Calculated properties

PET-MAD-S 1.6 (machine-learned potential) predicts that AgAl2Ti [P-6m2] has a polycrystalline shear modulus in the Voigt-Reuss-Hill approximation of 50.60 GPa, an isotropic Young's modulus in the Voigt–Reuss–Hill (VRH) scheme of 128.7 GPa, a stiffness matrix element C11 of 144.8 GPa, a stiffness matrix element C12 of 65.07 GPa, a stiffness matrix element C13 of 59.55 GPa and a stiffness matrix element C33 of 193.9 GPa.